Simulation summary

Cu3PSSe3 [Cm, monoclinic] / PET-OMat-S (machine-learned potential) / formation energy: -0.18 eV per atom
AlZnSbTe [R3m, rhombohedral], +2% [1-100] uniaxial strain, lateral dimensions fixed / PBEsol / lowest optical phonon at the zone centre (negative if imaginary): 44.52 cm⁻¹